First-principles data

With HSE06, we obtain for AlCs3Ge2O7 (C2/c, no. 15) a calculated energy gap of 5.39 eV.
With HSE06, we obtain for Si2AsPCl2 (Pm, no. 6) a calculated energy gap of 2.80 eV.
With optB86b-vdW, we obtain for AuPtTe3 (R3m, no. 160) (non-spin-polarized) a calculated energy gap of 0.00 eV.
Calculations on GeSiAs2 (P63/mmc) with HSE06 yield a calculated energy gap of 0.26 eV.
Calculations on Mo2CH (I41/amd) with PBEsol yield a calculated energy gap of 0.00 eV.
Calculations on Sn4In2ScY (I4/mmm, no. 139) with r²SCAN+rVV10 yield a calculated energy gap of 0.00 eV.
With HSE06, we obtain for 2H-InCuO2 a calculated energy gap of 1.68 eV.
Calculations on Tl2PtSe (I4/mcm, no. 140) with HSE06 yield a calculated energy gap of 0.00 eV.
With HSE06, we obtain for Li3SiB3O8 (P2, no. 3) a calculated energy gap of 8.36 eV.
Calculations on Li2K2SiSe4 (P2/c, no. 13) with HSE06 yield a calculated energy gap of 3.50 eV.
With HSE06, we obtain for AlSeCl (P2_1/c, no. 14) a calculated energy gap of 5.01 eV.
With HSE06, we obtain for K3SbSe3S (R3c, no. 161) a calculated energy gap of 2.57 eV.
Calculations on WCdCa2O6 (R3, no. 146) with r2SCAN yield a calculated energy gap of 3.61 eV.
Calculations on Zn2Li3NaCl8 (P1, no. 1) with DD-r²SCANH with spin-orbit coupling yield a calculated energy gap of 8.48 eV.
Calculations on Re6NdSi2 (I4/mmm, no. 139) with r2SCAN (remark: 4f levels left out) yield a calculated energy gap of 0.00 eV.
Calculations on SnGeSe2 (R-3m, no. 166) with r²SCAN+rVV10 yield a calculated energy gap of 0.00 eV.